- perfect crystal of fcc Cu, pulled normal to (310) at 0 K with the lateral lattice held and no shear, in its smallest cell, which allows no slip, tension positive: DFT (PBEsol) normal component of stress at 0% extension -0.2 GPa, normal component of stress at 3% extension 6.1 GPa, normal component of stress at 6% extension 11.1 GPa, normal component of stress at 9% extension 14.9 GPa, normal component of stress at 12% extension 17.7 GPa, normal component of stress at 15% extension 19.9 GPa
- SiO₂ [P3₁21, no. 152], α-quartz structure: DFT (PBEsol) lattice parameter a 4.949 Å, c lattice constant 5.442 Å
- reaction AlH* → Al* + H* on Al-terminated θ-CuAl2(001): harmonic transition-state theory on rev-vdW-DF2 (remark: this method missed its lab check on barriers) log10 of the rate constant of the forward reaction in s⁻¹ at 200 °C 9.1, log10 of the rate constant of the forward reaction in s⁻¹ at 300 °C 9.8, log10 of the rate constant of the forward reaction in s⁻¹ at 400 °C 10.4, log10 of the reverse rate constant in s⁻¹ at 300 °C, per site at unit coverages 9.8
- the reaction RhF6(g) + 3 [AlH(CH3)2]2(g) → Rh(s) + 1/2 Al(CH3)3(g) + 5 Al(CH3)2F(g) + 1/2 Al(CH3)F2(g) + 3 H2(g): ωB97M(2) with measured sublimation enthalpies (remark: the same calculation in ωB97M-V missed its lab check) heat of reaction at 298 K (ΔH) -16.48 eV
- gas-phase reaction Hf(CH3O)(MeCp)2(CH3) + Si(OH)(NH2)3 → Hf(OSi(NH2)3)(CH3O)(MeCp)2 + CH4, second reactant: a molecular model of a silanol on nitride; surface modeled: silicon nitride: r2SCAN-D4//ωB97X-D3(BJ) (remark: not checked against measurements) enthalpy of reaction at 298 K -188.5 kJ/mol
- ordered Hf₀.₅Zr₀.₅O₂ [Pc, no. 7], Vac_{Zr} center, net spin 1 μB at charge -3 and 0 μB at charge -4, in a metastable form at charge -4: r2SCAN meta-GGA (remark: one charge is never the lowest (negative U)) offset ΔQ of the potential energy curve minima for charge states -3 and -4 3.16 amu^½ Å, max. atomic displacement, -3/-4 0.25 Å
- aqueous conversion of [ScF3(H2O)3] (octahedral, singlet) to [ScF3(H2O)4] (pentagonal bipyramidal, singlet), balanced by liquid water: PBE0-D3(BJ)/SMD//B3LYP-D4 with no outer waters (remark: not checked against measurements) standard Gibbs energy difference (products − reactants) at 25 °C 31.9 kJ/mol
- interstitial H in non-crystalline In-Ga oxide of metal ratio In:Ga = 1:2, 180-atom sample no. 3: HISS + transition-state theory with r2SCAN prefactors (remark: a learned potential made the glass; the activation energy is too high, to judge by measurements) activation energy of the defect's diffusivity at charge +1, 100 to 400 °C 1.26 eV, log10 of the diffusion pre-exponential factor D0 in cm²/s, charge state +1, 100 to 400 °C -0.8
- gaseous SnH(NMe2)2, name: bis(dimethylamido)hydridotin: B2GP-PLYP-D3(BJ)//ωB97X-D3(BJ) (remark: not checked against measurements) vertical ionization energy 6.98 eV, adiabatic ionization energy 6.24 eV, electron affinity (vertical) 1.28 eV, EA_adiab 2.00 eV, first VDE of the corresponding monoanion 2.40 eV
- hydrolytic Ge–O scission in aqueous acid (H₃O⁺) of the Ge(OH)₃-OSiH₃ cluster representing the oxide of SiGe, 3 further explicit waters, etchant at 1 mol/L, associative path: ωB97M-V/SMD//B3LYP-D4 (remark: this method missed its lab check; probably too high, as the hydronium must stay beside the bond) gas-phase electronic contribution to ΔG‡ at 25 °C -38.7 kJ/mol, solvation part of ΔG_act (continuum model, T = 25 °C) 34.1 kJ/mol, ZPE correction to the activation free energy at 25 °C 3.8 kJ/mol, thermal enthalpy contribution to the Gibbs free energy of activation at 25 °C -4.2 kJ/mol, activation entropy term −TΔS‡ at 25 °C 64.5 kJ/mol
- amorphous HfO2 with 6.7 F per nm², RuO4 adsorbed, 1.19 nm² cell: r2SCAN+rVV10 (remark: not checked against measurements; one patch of a glass that a learned potential made; the slab has a lower form) adsorption energy of the intact molecule, negative when bound -1.05 eV
- hexagonal wurtzite GaN having Be on 12.5% of its cation sites and compensating vacancies on 4.17% of its N sites, stress-free, one quasi-random Ga42Be6N46 cell, lowest unconstrained path found for polarization reversal in 48 formula units: HSE06 on r2SCAN+rVV10 geometries (remark: not checked against measurements) switching barrier Eb 91.1 meV per formula unit
- breaking of the Si–Br bond in SiH₃-Br by aqueous HF₂⁻, 3 further explicit waters, etchant at 1 mol/L, associative path: ωB97M-V/C-PCM//B3LYP-D4 (remark: this method missed its lab check; no saddle was found, so a constrained structure stands in for it) ΔG_TS2 relative to the free reactants (Si-Br breaking, T = 25 °C) -35.5 kJ/mol
- an isolated pair of neutral Ge and Rb atoms, lowest electronic state found, relative to the separate atoms: scalar-relativistic r2SCAN (remark: not checked against measurements) interatomic potential at 0.3 Å 7679.4 eV, interatomic potential at 0.35 Å 5151.4 eV, interatomic potential at 0.4 Å 3601.9 eV, interatomic potential at 0.45 Å 2567.9 eV, interatomic potential at 0.5 Å 1882.6 eV, interatomic potential at 0.6 Å 1070.5 eV
- gas-phase reaction Ga(NHMe)3 → GaH(NHMe)2 + HN=CH2: transition-state theory on ωB97M-V//PBE0-D3(BJ) (remark: not checked against measurements) log10 of the first-order rate coefficient at the high-pressure limit, in s⁻¹, at 200 °C -9.8, log10 of the first-order rate coefficient at the high-pressure limit, in s⁻¹, at 300 °C -5.8, log10 of the first-order rate coefficient at the high-pressure limit, in s⁻¹, at 400 °C -3.0
- gaseous Ru(OMe)3⁺, triplet, cation of: trimethoxoruthenium: ωB97M-V//ωB97X-D3(BJ) (remark: the singlet is spin-contaminated, so the true gap may differ much) E(singlet) − E(triplet) 0.23 eV
- Pt(111) with adsorbed CH₃CH₂CH₂C: rev-vdW-DF2 (remark: this method missed its lab check) formation energy relative to CH₄(g) and H₂(g) 1.89 eV
- pair of neutral Re and Pt atoms in vacuum, lowest electronic state found, relative to the separate atoms: scalar-relativistic r2SCAN (remark: not checked against measurements; lacks spin-orbit coupling, which matters here) interatomic potential at 1.8 Å 1.748 eV, interatomic potential at 2 Å -2.726 eV, interatomic potential at 2.2 Å -3.947 eV
- amorphous Al2O3 with 7.2 OH per nm², reaction O-H* + InMe3 → O-InMe2* + CH4 (InMe3 = trimethylindium), 1.11 nm² cell: rev-vdW-DF2//r2SCAN+rVV10 (remark: not checked against measurements; one patch of a glass that a learned potential made; the slab has a lower form) reaction energy from the separated reactants to the adsorbed products -2.30 eV, ΔE_rxn (separated reactants → separated products) -2.10 eV, gaseous product desorption energy 0.21 eV
- BiPtTe [P2₁3, no. 198], r2SCAN structure: HSE06 + Boltzmann transport with a constant mean free path (remark: not checked against measurements; without dispersion, so weakly bound layers or chains may lie too far apart) transverse Lorentz-force magnetoresistance Δρ/ρ (mean over three axes, B × MFP = 100 T nm) 1.4 %, transverse Lorentz-force magnetoresistance Δρ/ρ (mean over three axes, B × MFP = 1000 T nm) 47 %, longitudinal orbital magnetoresistance Δρ/ρ at Bℓ = 100 T nm, averaged over three axes 0.80 %, longitudinal orbital magnetoresistance Δρ/ρ at Bℓ = 1000 T nm, averaged over three axes 31 %
- the reaction SiH3Cl* → SiH2Cl* + H* on Si-terminated TiSi(210) (axes b < c < a): rev-vdW-DF2 breaking Si-H bond distance at the TS 2.07 Å, imaginary frequency of the transition state (magnitude, rigid slab) 613 cm^-1, Q_ads^TS (Bader, net) -0.92 e, ΔZPE‡ (forward) -0.09 eV
- aqueous conversion of [Sr(H3SiO4)(H2O)6]⁺ (distorted dodecahedral, singlet, ligand bound by 1 O and 1 OH, protonated at O ×2 and coordinated O) to [Sr(H3SiO4)(H2O)7]⁺ (dodecahedral, singlet, ligand bound by 1 O, protonated at O ×3), balanced by liquid water; ligand, in any protonation state: silicate: ωB97M-V/SMD//B3LYP-D4 with no outer waters (remark: not checked against measurements) standard Gibbs energy difference (products − reactants) at 25 °C 4.6 kJ/mol
- tmm adsorbed on Mo/N-terminated β-Mo2N(001), tmm: trimethylenemethane: RPBE//rev-vdW-DF2 (remark: the same calculation in rev-vdW-DF2 missed its lab check; the program warned about an electronic state) formation energy relative to CH₄(g) and H₂(g) 3.61 eV
- a-InGaZnO (In:Ga:Zn = 4:1:1), O atom (bonded to 2 In and 1 Ga; to 3 In and 1 Ga without the defect; 2.30 Å from the defect) at interstitial H (charge -1; as H on metal; nearest metals In at 1.8 Å, In at 2.0 Å, In at 2.9 Å, In at 3.0 Å and Ga at 3.0 Å): r2SCAN meta-GGA (remark: such values missed their lab check; a learned potential made the glass; usually not the lowest form at this charge) ¹⁷O quadrupolar coupling constant C_Q 5.68 MHz, quadrupolar asymmetry parameter ηQ 0.31
- Zn(C₂H₅)–acac bond cleavage in Zn(C₂H₅)(acac)*, leaving Zn(C₂H₅)* and acac*, on Ru(0001), acac: acetylacetonate: rev-vdW-DF2 breaking Zn-O bond distance at the TS 2.25 Å, imaginary frequency of the transition state (magnitude, rigid slab) 34 cm^-1, Q_ads^TS (Bader, net) -0.47 e, ΔZPE‡ (forward) 0.00 eV
- gas-phase reaction Ge(OEt)4 + H2O → Ge(OH)(OEt)3 + EtOH: transition-state theory on PBE0-D3(BJ) (remark: not checked against measurements; the barrier from the reactants' complex may be much higher) log10(k_obs/s⁻¹) under pseudo-first-order conditions, 100 Pa co-reactant, 200 °C -3.8, log10(k_obs/s⁻¹) under pseudo-first-order conditions, 100 Pa co-reactant, 300 °C -2.8, log10(k_obs/s⁻¹) under pseudo-first-order conditions, 100 Pa co-reactant, 400 °C -2.1
- amorphous In-Ga-Zn oxide (In:Ga:Zn = 2:3:1), O atom (neighbours Ga at 1.84 Å (which has 4 O), Ga at 1.85 Å (4 O), In at 2.16 Å (4 O); 2.43 Å from the defect) at an O vacancy (charge +1; the missing O was bonded to 2 In and 1 Ga; nearest metals In at 2.3 Å, In at 2.4 Å, Ga at 2.9 Å, In at 3.0 Å and Zn at 3.4 Å): r2SCAN meta-GGA (remark: not checked against measurements; a learned potential made the glass; it may ionize in a larger cell; this form is never the stable one in HSE06) ¹⁷O a_iso -115 MHz, ¹⁷O HFC tensor principal value of least magnitude -108 MHz, principal ¹⁷O hyperfine coupling constant of intermediate magnitude -108 MHz, principal ¹⁷O hyperfine coupling constant of largest magnitude -128 MHz
- amorphous In-Ga oxide (In:Ga = 1:1), Ga atom (bonded to 4 O; 3.14 Å from the defect) at an O vacancy (charge 0; the missing O was bonded to 2 In and 1 Ga; nearest metals Ga at 1.5 Å, In at 1.7 Å, In at 2.7 Å, Ga at 3.1 Å and Ga at 3.2 Å): r2SCAN meta-GGA (remark: not checked against measurements; a learned potential made the glass; with the core hole its sign may differ) initial-state contribution to the Ga 1s binding energy shift from the average over Ga atoms in the defect-free film -0.23 eV, Ga 1s binding energy shift without final-state effects, relative to the same atom in the absence of the defect 0.05 eV
- gas-phase dissociation ZrF4(NH3)⁺ (in loosely held pieces) → ZrF3(NH3)⁺ + F: ωB97M-V//ωB97X-D3(BJ) (remark: not checked against measurements) 0 K dissociation energy 2.32 eV
- surface reaction N₂H₄(ads) + Br(ads) → NH₂NH(ads) + HBr(ads) on W(110): r2SCAN+rVV10//rev-vdW-DF2 (remark: not checked against measurements) reaction energy for separately adsorbed reactants and products 1.31 eV
- α-GaN, Ca_{Ga}-Li_{Ga} complex, charge -2, Cs symmetry, local vibrational mode: the 4th highest of 5 found about its light atoms, in a phonon gap: r2SCAN meta-GGA (remark: its lab check passed, but had no case like this; the defect has a further local mode, which wasn't calculated; further local modes may be missing) change in harmonic vibrational wavenumber on substituting ⁶Li for ⁷Li in the defect 8.0 cm^-1
- reaction Mo(CH2CHCH2)Cp(CO)* → Mo(CH2CHCH2)(CO)* + (Cp)* on Mo(111): rev-vdW-DF2 (remark: DFT didn't follow the whole path) breaking Mo-C bond distance at the TS 2.61 Å, imaginary frequency of the transition state (magnitude, rigid slab) 88 cm^-1, Q_ads^TS (Bader, net) -2.01 e, ΔZPE‡ (forward) -0.12 eV